DFT results

Q: What does DD-r2SCANH with spin-orbit coupling give for ZnAlAsS (R3m)?
A: The calculated energy gap is 2.54 eV.

Q: What does Boltzmann equation in r2SCAN give for monoclinic ZrO2 (P2_1/m)?
A: The relative coherence contribution to the lattice thermal conductivity at 300 K (BTE, r2SCAN) is 2.00 %, the κL anisotropy (max/min) at 300 K from the r²SCAN phonon BTE is 1.25, the lattice thermal conductivity along the least conductive direction at 300 K (BTE, r2SCAN) is 11.93 W/m·K, the r2SCAN BTE mode-averaged phonon linewidth normalized by frequency at 300 K is 1.81 % and the r2SCAN direction-averaged lattice thermal conductivity κL at 300 K is 13.54 W/m·K.
When ZrO2 (cubic, Fm-3m) is measured, the thermal conductivity is 2 W/(m K) (ceramic).

Q: What does r2SCAN give for the rhombohedral Mg3GeN3(3-2-12) surface (R-3)?
A: The valence band maximum below the vacuum level is 3.83 eV.

Task: estimate the r2SCAN result for rhombohedral Cu3Li2Ge (R-3m).
Answer: net spin moment 0.00 μB/atom

Q: What does HSE06 give for rhombohedral In2Hg3Se6 (R3)?
A: The calculated energy gap is 0.95 eV.

Q: What does r2SCAN give for the monoclinic Nd2LiS3(001) surface (C2/m)?
A: The surface energy is 0.73 J/m^2.

Task: estimate the G0W0 with spin-orbit coupling result for monoclinic Mg2Ge2AsP3 (C2).
Answer: calculated energy gap 2.23 eV

Q: What does r2SCAN give for tetragonal Mn2LaSi2 (I4/mmm)?
A: The bulk modulus B is 87 GPa.

Q: What does r2SCAN+DMFT at 600 K with a fixed double counting, paramagnetic, from the conductivity under 0.5 eV give for CsCl-type CoFe?
A: The plasma energy ħω_p from σ1(ω) below 0.5 eV in dynamical mean-field theory is 5.19 eV.

Q: What does r2SCAN give for the orthorhombic PtTiSi(112) surface (Pnma)?
A: The vacuum work function is 4.63 eV.

Q: What does r2SCAN give for CaAl4O7 (C2/c)?
A: The theoretical density is 2.90 g/cm3, the energy relative to competing phases is 3 meV per atom and the energy of cohesion is 6.34 eV/atom.
Experiment gives it a density of 2.91 g/cm³ (293 K).

Q: What does r2SCAN+rVV10 give for the (0001) surface of TlInS2-III (P63/mmc)?
A: The valence band maximum below the vacuum level is 4.53 eV.

Task: estimate the OFR2 result for Ti3CBi (Pm-3m).
Answer: net spin moment 0.00 μB/atom

Task: estimate the AMSET without the carriers' screening of phonons (r2SCAN's bands fitted to HSE06's, with spin-orbit coupling) result for wurtz-stannite MgCu2SiS4.
Answer: POP share of the total hole scattering rate at 900 K (pure crystal) 96 %, p-type power factor anisotropy at 900 K (AMSET, best-axis peak over worst-axis value at the same doping) 3.2, p-type PF_max (AMSET, best axis, 900 K) 14.9 μW/(cm K²), electrical conductivity σ computed with AMSET for 10¹⁹ cm⁻³ hole doping at 900 K 5 S/cm and μp from AMSET at 900 K and 10¹⁹ holes/cm³ 3 cm² V⁻¹ s⁻¹

Q: What does r2SCAN give for triclinic Zr8GeSi7 (P-1)?
A: The theoretical density is 5.82 g/cm3, the energy relative to competing phases is 3 meV per atom, the energy of cohesion is 6.09 eV/atom and the DOS at the Fermi level is 0.22 per eV per atom.

Q: What does HSE06 with spin-orbit coupling where it matters, averaged at 300 K, over all directions give for chalcopyrite AlCuS2?
A: The ⟨mh*⟩ (HSE06) is 1.27 m₀.
In the lab, it shows a hole mass of 1.1 m_e (single crystal, heavy holes, topmost valence band V1, from exciton translation mass 1.0-1.3, exciton reflectivity analysis).

Task: estimate the r2SCAN result for monoclinic HgCu2GeSe3S (Cm).
Answer: shear modulus of elasticity 25 GPa and modulus of elasticity 68 GPa

Q: What does isotropic Eliashberg theory in r2SCAN give for tetragonal RuSrB (P4/nmm)?
A: The superconducting critical temperature Tc from the isotropic Eliashberg equations is 0.0 K.

Task: estimate the r2SCAN+rVV10 result for orthorhombic Ni3GeS (Pnma).
Answer: atomic volume 12.8 Å3/atom

Task: estimate the r2SCAN result for the trigonal Ba3P6O6N8(21-30) surface (P-3).
Answer: surface energy 1.06 J/m^2

Task: estimate the r2SCAN+D4 result for orthorhombic Ge2SeS (Pmc2_1).
Answer: lattice thermal conductivity along the a axis at 300 K from the Boltzmann transport equation with r2SCAN 9.67 W/m·K, b-axis lattice thermal conductivity at 300 K from the Boltzmann transport equation with r2SCAN 3.47 W/m·K, lattice thermal conductivity along [001] at 300 K obtained by solving the BTE with r2SCAN force constants 1.62 W/m·K, fractional four-phonon contribution to the inverse lifetime of heat-carrying phonons at 300 K from Boltzmann transport theory at the r2SCAN level 11.0 %, thermal-conductivity-weighted median phonon mean free path at 300 K from r2SCAN BTE calculations 29.5 nm and mean κ_lat at 300 K with no phonon–isotope scattering (r2SCAN phonon BTE) 5.15 W/m·K

Task: estimate the r2SCAN+rVV10 result for tetragonal Rh2Ru (I4/mmm).
Answer: shear modulus of elasticity 192 GPa and modulus of elasticity 477 GPa

Q: What does HSE06 give for pyrochlore Bi2Sn2O7 (Fd-3m)?
A: The calculated energy gap is 3.83 eV.
Experiment gives Bi2Sn2O7 (phase not stated) an optical gap of 2.79 eV (powder, direct-transition Tauc plot, UV-vis diffuse reflectance).

Task: estimate the r2SCAN result for beta-Ge3N4 (P63/m).
Answer: formation energy -0.14 eV/atom
Measurements on Ge3N4 (phase not stated) find a formation enthalpy of -65.3 kJ/mol (298 K).